{"compound": "amorphous InGaZnO4 generated with a cooling rate of 270 K/ps", "system": "Zn atom (bonded to 4 O; 3.81 Å from the defect) at an O vacancy holding two H (charge +2; as one H on metal and a hydroxyl; the missing O was bonded to 1 In, 1 Ga and 2 Zn; nearest metals Ga at 1.8 Å, In at 2.1 Å, Zn at 2.4 Å, Zn at 2.5 Å and In at 3.5 Å)", "method": "r2SCAN", "remark": "not checked against measurements; a learned potential made the glass; without the cell's charged background, about 0.2 eV higher per unit of positive charge; with the core hole its sign may differ", "ΔEB(Zn 1s, initial state) with respect to the pristine-film Zn average [eV]": 0.24, "ΔEB(Zn 1s, initial state) with respect to the same site in the defect-free cell [eV]": 0.08}